{"compound": "trigonal HfV2Rh9", "space_group": "P-3m1", "method": "LDA", "remark": "doubtful: it includes the strain energy of another functional's geometry", "formation energy referenced to the Pm-3m phases of VRh3 and HfRh3 [meV atom⁻¹]": 7.547}